| Crystal | Space group | System | Method | Remark | Thermoelectric power at 600 K and a carrier density of 1e+18 cm⁻³ [μV K⁻¹] | Thermoelectric power at 600 K and a carrier density of 1e+19 cm⁻³ [μV K⁻¹] | Thermoelectric power at 600 K and a carrier density of 1e+20 cm⁻³ [μV K⁻¹] | Thermoelectric power at 600 K and a carrier density of 1e+21 cm⁻³ [μV K⁻¹] |
|---|---|---|---|---|---|---|---|---|
| LiAg3O2 | Ibam | holes | r2SCAN + SOC | The undoped crystal's own electrons and holes change the coefficient by 10 μV/K or more up to 10¹⁸ per cm³ at 900 K, and the second set's often at heavier doping and lower temperature too. Those values hang on the gap, and on giving electrons and holes the same relaxation time. r2SCAN usually makes a gap too narrow. HSE06 gives these bands a gap of 1.83 eV | 632 | 436 | 254 | 130 |